Calculated properties

## Pd2SnO6 (space group C2/m)
r2SCAN+rVV10 results
average Bader volume of Pd: 11.3 Å³
average Bader volume of Sn: 10.4 Å³
average Bader volume of O: 12.2 Å³

## NaMnAs (space group P4/nmm)
r²SCAN results
average Bader volume of Na: 10.1 Å³
average Bader volume of Mn: 14.3 Å³
average Bader volume of As: 37.0 Å³

## ZrGa$_{3}$ (space group Pm$\bar{3}$m)
r²SCAN results
average Bader volume of Zr: 14.9 Å³
average Bader volume of Ga: 17.9 Å³

## orthorhombic CaTiO3 (space group Pnma)
r²SCAN results
average Bader volume of Ca: 11.3 Å³
average Bader volume of Ti: 6.7 Å³
average Bader volume of O: 12.6 Å³

## Y$_{2}$HfNiCu$_{2}$Al$_{3}$ (space group Amm2)
r²SCAN results
average Bader volume of Y: 15.4 Å³
average Bader volume of Hf: 16.3 Å³
average Bader volume of Ni: 25.2 Å³
average Bader volume of Cu: 22.9 Å³
average Bader volume of Al: 13.9 Å³

## Sr2Pd3Ga4Sn (space group P-4m2)
r²SCAN results
average Bader volume of Sr: 18.7 Å³
average Bader volume of Pd: 24.0 Å³
average Bader volume of Ga: 18.5 Å³
average Bader volume of Sn: 25.1 Å³

## Ba$_{2}$Ag$_{2}$Zn$_{15}$ (space group R$\bar{3}$m)
r²SCAN results
average Bader volume of Ba: 24.9 Å³
average Bader volume of Ag: 19.0 Å³
average Bader volume of Zn: 16.7 Å³

## SmPS (space group Pnma)
r²SCAN results
average Bader volume of Sm: 17.1 Å³
average Bader volume of P: 21.6 Å³
average Bader volume of S: 24.9 Å³

## ScPd$_{4}$Al$_{3}$ (space group R$\bar{3}$m)
r²SCAN results
average Bader volume of Sc: 9.8 Å³
average Bader volume of Pd: 21.9 Å³
average Bader volume of Al: 7.8 Å³

## Ca$_{2}$ScRh$_{7}$P$_{3}$ (space group I$\bar{4}$m2)
r²SCAN results
average Bader volume of Ca: 12.2 Å³
average Bader volume of Sc: 9.6 Å³
average Bader volume of Rh: 18.4 Å³
average Bader volume of P: 15.7 Å³

## Ca$_{3}$AsN (space group Pm$\bar{3}$m)
r²SCAN results
average Bader volume of Ca: 14.1 Å³
average Bader volume of As: 45.4 Å³
average Bader volume of N: 18.8 Å³

## YPd4GaAl2 (space group R-3m)
r²SCAN results
average Bader volume of Y: 15.7 Å³
average Bader volume of Pd: 22.6 Å³
average Bader volume of Ga: 11.3 Å³
average Bader volume of Al: 8.4 Å³

## Bi$_{2}$Te$_{2}$O$_{5}$(TeO$_{3}$)$_{2}$ (space group P2$_{1}$/c)
r²SCAN results
average Bader volume of Bi: 18.2 Å³
average Bader volume of Te: 17.7 Å³
average Bader volume of O: 14.4 Å³

## CoRhSi (space group Cmcm)
r²SCAN results
average Bader volume of Co: 10.4 Å³
average Bader volume of Rh: 15.7 Å³
average Bader volume of Si: 10.2 Å³

## MgCo$_{2}$SbO$_{6}$ (space group R3)
r2SCAN+U results
average Bader volume of Mg: 4.7 Å³
average Bader volume of Co: 8.4 Å³
average Bader volume of Sb: 9.0 Å³
average Bader volume of O: 12.1 Å³

## SrAu3Ge (space group P4/nmm)
r²SCAN results
average Bader volume of Sr: 19.0 Å³
average Bader volume of Au: 24.8 Å³
average Bader volume of Ge: 17.4 Å³